First-principles data

Calculations on Hf2 O7 V2 [C2/m] with MS0 (remark: doubtful: it includes the strain energy of another functional's geometry) yield a heat of formation of -3.08 eV/atom. Calculations on Ba1 O8 P2 Pb2 [R3m] with LAK (remark: doubtful: it includes the strain energy of another functional's geometry) yield a heat of formation of -2.54 eV/atom. Calculations on Bi1 C2 Pb3 Y8 [Amm2] with PET-OMat-S (machine-learned potential) yield a heat of formation of -0.64 eV/atom. With PET-OMat-S (machine-learned potential), we obtain for Hf3Ti5Zn2 [Amm2] a heat of formation of -0.05 eV/atom. With DFT-r2SCAN, we obtain for ordered Pd₅Se₀.₅S₃.₅ [P1] a heat of formation of -0.35 eV/atom. With DFT-r2SCAN, we obtain for Ru3 Si1 [Fm-3m] a heat of formation of -0.02 eV/atom. With r2SCAN+D3(BJ), we obtain for ordered HfTaSe₃.₅Te₀.₅ [Pm] a heat of formation of -1.12 eV/atom. Calculations on Al2 N5 Sc2 Y1 [I4/mmm] with PET-OMat-S (machine-learned potential) yield a heat of formation of -1.40 eV/atom. With DFT-HSE06, we obtain for Hg1 Pb1 Se2 [P-3m1] (remark: doubtful: it includes the strain energy of another functional's geometry) a heat of formation of -0.31 eV/atom. With DFT-r2SCAN, we obtain for Al2 Cr3 Ga2 [Cmmm] (remark: doubtful: it includes the strain energy of another functional's geometry) a heat of formation of 0.04 eV/atom. With MS2, we obtain for F1 K3 O4 Se1 [P-43m] (remark: doubtful: it includes the strain energy of another functional's geometry) a heat of formation of -1.71 eV/atom. Calculations on Ag4 Hf1 Sc5 [P4/mmm] with DFT-HSE06 yield a heat of formation of -0.21 eV/atom. Calculations on CoCrH6 [R-3] with DFT-r2SCAN yield a heat of formation of 0.15 eV/atom. Calculations on C₅H₅FBrN [P2₁/m] with PET-MAD-S 1.6+D3(BJ) (machine-learned potential) yield a heat of formation of -0.30 eV/atom. With DFT-PBEsol, we obtain for MnAu5 [Cmmm] a heat of formation of -0.02 eV/atom. With GAM, we obtain for ordered Ge₂.₅Si₀.₅C₂ [Cm] (remark: doubtful: it includes the strain energy of another functional's geometry) a heat of formation of 0.74 eV/atom. Calculations on Au3 Cr1 [Pm-3m] with DFT-r2SCAN yield a heat of formation of -0.06 eV/atom. With DFT-PBEsol, we obtain for LaAgO [P4/nmm] a heat of formation of -2.01 eV/atom. Calculations on Au4 W1 [I4/m] with DFT-r2SCAN yield a heat of formation of 0.45 eV/atom. Calculations on Re1 Se4 Ti1 [P2/m] with PET-OMat-S (machine-learned potential) (remark: doubtful: it includes the strain energy of another functional's geometry) yield a heat of formation of -0.59 eV/atom. With DFT-HSE06, we obtain for Ag6 Ga1 Zn1 [P-6m2] (remark: doubtful: it includes the strain energy of another functional's geometry) a heat of formation of -0.02 eV/atom. With MS0, we obtain for CaV3O8 [C2/m] (remark: doubtful: it includes the strain energy of another functional's geometry) a heat of formation of -2.71 eV/atom. Calculations on Sc4AgNi2Cd [R-3m] with BLYP (remark: doubtful: it includes the strain energy of another functional's geometry) yield a heat of formation of -0.35 eV/atom. Calculations on Al1 Hf1 Ni1 Pd1 [P-3m1] with DFT-r2SCAN yield a heat of formation of -0.75 eV/atom.